First-principles data

Q: What does r2SCAN+D3(BJ) give for a P substitutional on S (P_{S}) (site 4 of 10) in trigonal NbZr2Hf2S10 (P3m1) (1 out of 30)?
A: The density of states within about 0.4 eV of the Fermi level is 0.271 states/eV per atom.

Q: What does hybrid DFT (HSE06) give for a Sb substitutional on Y (Sb_{Y}) in cubic YB6 (Pm-3m) (1 out of 8)?
A: The density of states within about 0.4 eV of the Fermi level is 0.172 states/eV per atom.

Task: estimate the optB88-vdW result for an In substitutional on Mg (In_{Mg}) in rhombohedral Rh3Mg3Ge (R-3m) (1 out of 12).
Answer: density of states within about 0.4 eV of the Fermi level 0.300 states/eV per atom

Q: What does PBEsol+SOC give for P substituting for Te in NpTe (Pm-3m) (1 in 16)?
A: The density of states within about 0.4 eV of the Fermi level is 2.491 states/eV per atom, the net spin moment of the cell is 68.72 μB, the largest spin moment on one atom is 3.907 μB and the largest orbital moment on one atom, in size is 3.305 μB.

Q: What does hybrid DFT (HSE06) give for a neutral Ga antisite on the Y site (Ga_{Y}) in tetragonal Ga3Cu4AgY2 (P-4m2) (calculated in a cell of 30 atoms)?
A: The density of states within about 0.4 eV of the Fermi level is 0.401 states/eV per atom.

Task: estimate the AM05 result for a neutral Pt-on-Zn antisite (site 3 of 3) in PtZn3 (C2/m) (32-atom cell).
Answer: density of states within about 0.4 eV of the Fermi level 0.306 states/eV per atom

Task: estimate the DFT (r2SCAN) result for orthorhombic Zn8Ag2Ir (Immm).
Answer: density of states within about 0.4 eV of the Fermi level 0.251 states/eV per atom

Q: What does r2SCAN+SOC give for Cu substituting for Si in La4Si2Sb (I-42d) (1 in 8)?
A: The density of states within about 0.4 eV of the Fermi level is 0.715 states/eV per atom.